Compound	System	Method	Remark	Oxygen-17 quadrupolar coupling C_Q [MHz]
a-InGaZnO₄ model prepared by cooling at 3 K/ps	O atom (bonded to 1 In, 1 Ga and 2 Zn at 1.96 to 2.21 Å), non-defective cell, melt-quench realization 7	HSE06 on r2SCAN geometries	such values missed their lab check; a learned potential made the glass	-2.32